When the recoil ejection of H3O from the surface of amorphous HfO₂ slab, bare before 10.0 HBr per nm² were added (kick along the outward normal to the group H3O as a whole, which has no covalent bonds to the surface and whose O lies 1.36 Å below the highest atom, 1.19 nm² cell at 0 K) is calculated with r²SCAN+rVV10 on r²SCAN geometries (remark: not checked against measurements; it's an ion on the surface but leaves neutral, so this includes moving an electron; a learned potential made the glass), the single-point removal energy of neutral H₃O with no geometry optimization is 5.59 eV.

When the recoil ejection of I from the surface of Si(111), with one H on each top Si atom, then modified (H replaced by I: 0.9 per nm²) (kick along the outward normal to the I atom, which has 1 I-Si bond to the surface and is outermost, 1.15 nm² cell at 0 K) is calculated with RPBE on r²SCAN geometries (remark: the same calculation in r2SCAN missed its lab check on differences between elements' cohesive energies), the E_removal (neutral I to infinite separation, unrelaxed) is 2.78 eV.